When a Cl atom (bonded to In, and to Ru of the surface; one of 2 alike) of intact adsorbed InCl3 on 0.25 ML O(hcp)/Ru(0001)-(2×2) (coverage 0.99 × 10¹⁴ cm⁻²) is calculated with r2SCAN on r2SCAN+rVV10 geometries (remark: partly dissociated, with a bond stretched by over 18%; at best metastable, as a reacted form is lower), the atoms-in-molecules (AIM) charge on Cl in the ground state is -0.52 e, the Bader charge on core-ionised Cl, counting the hole's positive charge is 0.00 e and the Bader electron gain ΔN of the adsorbate in response to core ionization (overestimates the transferred charge) is 0.60.

When the surface dissociation step AlBrI* + * → AlBr* + I* on Al/Sc-terminated Al3Sc(111) is calculated with RPBE//rev-vdW-DF2, the activation energy from the adsorbed reactant is 0.06 eV.

We ran binary-encounter-Bethe (BEB) theory on Hartree-Fock orbitals with an ωB97M-V threshold on gaseous RuS3 (name: ruthenium trisulfide) (remark: not checked against measurements; Hartree-Fock's electronic state may differ from DFT's) and found that its peak electron-impact TICS is 14.7 Å² and its electron energy at which the ionization cross section peaks is 66 eV.

When a Zn atom (bonded to 4 O; 3.27 Å from the defect) at interstitial H (charge +1; as a hydroxyl; nearest metals Zn at 2.3 Å, In at 2.5 Å, Zn at 2.7 Å, Zn at 2.7 Å and Zn at 2.8 Å) in indium zinc oxide (amorphous, 1 In per 3 Zn) is calculated with LAK on r2SCAN geometries (remark: such values missed their lab check; a learned potential made the glass; includes a lasting rearrangement of the glass), the zinc-67 quadrupolar coupling C_Q is 27.3 MHz.